Simulation summary

PBE+D3 predicts that an isolated sheet of ordered GaSe0.5S0.5 (space group R3m) (1-layer slab) (remark: doubtful) has an electron affinity of 3.80 eV. PBEsol gives an I-on-Te substitution (ITe) in PdTeSe (space group P3m1) (with 16.7% iodine) a density of states within about 0.4 eV of the Fermi level of 0.462 states/eV per atom. PBEsol gives W2MoO9 (space group Cmmm) a formation energy of -2.11 eV/atom. PBEsol predicts that an isolated sheet of GeSb2SeTe3 has a lattice constant a of 4.139 Å, a lattice constant b of 7.171 Å, a mean distance to the nearest neighbour of 2.893 Å, a height between the outermost atoms of 10.64 Å and a mean distance from Se to its 6 nearest neighbours of 2.944 Å. PBE0@PBE gives the (001) surface of rutile GeO2 (space group P42/mnm) (5.8 Å film) an ionization energy of 9.95 eV. optB86b-vdW gives an O-on-N substitution (ON) (next to 2 Ge and 1 Si) in ordered Ge1.5Si1.5N4 (space group P-6) (1 in every 16 substituted) (remark: doubtful: it includes the strain energy of another functional's geometry) a substitution energy of -0.35 eV. PET-OMat-S (machine-learned potential) gives GdCo2Ni3 (space group Cmmm) (remark: not the ground state) a volume of 13.8 Å³/atom. PBE0@PBE predicts that the (0001) surface of Ba3GaN3 (space group P63/m) (8.5 Å film) has an ionization energy of 3.93 eV. LDA gives the TiVCo2Si2 (010) surface (space group P2_1/m) (3.6 Å thick) a density of states within about 0.2 eV of the Fermi level of 1.038 states/eV per atom. HSE06@PBE predicts that ordered In0.5Al0.5P0.5Sb0.25As0.25 (space group Pm) has a calculated band gap of 0.94 eV. RPBE+D3 predicts that ordered AlSe0.5S0.5 (space group P-3m1) has a calculated smallest direct gap of 2.420 eV. PBE+D3(BJ) gives an isolated sheet of C2As2Te (space group P-3m1) (1-layer slab) a work function of 4.64 eV.